Simulation summary

At the RPBE at r2SCAN's lattice level, boron at the silicon position next to carbon at the oxygen position in α-quartz SiO₂ in P3₂21 (charge +1, C1 symmetry) shows an interatomic distance d_B–O from the defect B, averaged over 2 adjacent O atoms of 1.349 angstrom and a C-O bond distance at the defect site of 1.286 angstrom.
At the r2SCAN level, a boron interstitial defect in m-HfO₂ (charge +3, C1 symmetry) (remark: the structure may be metastable in r2SCAN) shows an interatomic distance d_B–O from the defect B, averaged over 2 adjacent O atoms of 1.443 angstrom and a net spin magnetic moment of 0 μ_B.